Calculated properties

PdCrO4 (Cmmm), 120° spin spiral / DFT (PBEsol) / total magnetic moment per atom: 0.00 μB/atom
EuAg2GeSi (I4mm) / PBEsol+SOC / total magnetic moment per atom: 1.34 μB/atom
Au5Co (Cmmm), ferromagnetic configuration / r2SCAN meta-GGA / total magnetic moment per atom: 0.33 μB/atom
MnPd (P4/mmm), at 6 GPa / r2SCAN meta-GGA (remark: not the ground state; doubtful: it relaxed to a cell whose proportions differ from the given one's by over 8%) / total magnetic moment per atom: 2.28 μB/atom
BaCaMnO4 (I4mm), +0.5% uniaxial strain along [001] / r2SCAN-L / total magnetic moment per atom: 0.00 μB/atom
Ni2Cr3O8 (Cmc2_1) / PBE+U / total magnetic moment per atom: 0.15 μB/atom
ZrFeCo4 (F-43m), (001)-plane biaxial strain: -3.6% / DFT (PBEsol) / total magnetic moment per atom: 1.21 μB/atom
CrAs2 (Pnnm), spins up-down-up-down / DFT-LDA / total magnetic moment per atom: 0.00 μB/atom
Co5In2Ni (R3m), (10-10)-plane biaxial strain: -2% / r2SCAN meta-GGA / total magnetic moment per atom: 1.22 μB/atom
VMn2Ge (P4/mmm), (100)-plane biaxial strain: -1.2% / DFT-LDA / total magnetic moment per atom: 0.19 μB/atom
Gd4SnPTe2 (Cmmm), P2/m chemical order, 62% hetero-pairs / HSE06 hybrid DFT / total magnetic moment per atom: 3.57 μB/atom
lanthanum ferrite (R-3c), ↑↑↓↓ / HSEsol / total magnetic moment per atom: 0.00 μB/atom [expt.: LaFeO3 (orthorhombic perovskite, Pnma): saturation moment per atom = 0.0088 μB (single crystal, in a saturating field, weak ferromagnetic moment of canted antiferromagnet)]
BaIrSnO6 (P312) / TM / total magnetic moment per atom: 0.33 μB/atom
Co2CrGaO6 (R3), (0001)-plane biaxial strain: +0.8% / HSE06 hybrid DFT / total magnetic moment per atom: 0.30 μB/atom
Co3PdNi4 (Cm) / HISS / total magnetic moment per atom: 1.24 μB/atom
FePd6Ni2 (Fmmm), +1.2% biaxial strain in the (001) plane / DFT (PBEsol) / total magnetic moment per atom: 0.72 μB/atom
VCo2Pt (P4/mmm) / DFT-LDA / total magnetic moment per atom: 0.19 μB/atom
RaCrS2 (P4/nmm), ferromagnetic (100) sheets with alternating magnetization / r2SCAN meta-GGA / total magnetic moment per atom: 0.00 μB/atom
Co2RuNi2Al5 (P4mm), -1.5% strain applied along the [001] axis / N12 / total magnetic moment per atom: 0.02 μB/atom
Co2NiAl2 (R3m) / PBEsol+SOC / total magnetic moment per atom: 0.40 μB/atom
C4H14I2CoN2O6 (P2_1/c) / HISS / total magnetic moment per atom: 0.10 μB/atom
Zn2CrS4 (Ama2) / rev-vdW-DF2 / total magnetic moment per atom: 0.29 μB/atom
V2Nb2S5Se3 (Pm) / HSE06+D3(BJ) / total magnetic moment per atom: 0.30 μB/atom
MnFeRhGe (F-43m), (111)-plane biaxial strain: -1.6% / HISS (remark: doubtful: the cells may be in different spin or electronic states, so their differences needn't come from the stated change) / total magnetic moment per atom: 1.60 μB/atom